PBE predicts that SnTeO4 in Cmmm (at 15 GPa) has a computed smallest direct gap of 1.944 eV.